Computed values

With r2SCAN+rVV10, we obtain for Ba2ScHO3 (P4/nmm, No. 129) a formation energy of -2.9 eV atom⁻¹.

Calculations on InO(OH) (Pmn21, No. 31) with a switching path (energies and Berry phases in r2SCAN+rVV10) yield an intrinsic coercive field of 25.1 MV/cm.

Calculations on Hg3SnF6 (P-1) with rev-vdW-DF2 yield a formation energy of -1.8 eV atom⁻¹.